rhombohedral Zr<sub>3</sub>CaC<sub>2</sub>N<sub>2</sub> [R-3m], (01-18) surface
functional: r²SCAN
NH<sub>2</sub> adsorption energy (r2SCAN): -0.11 eV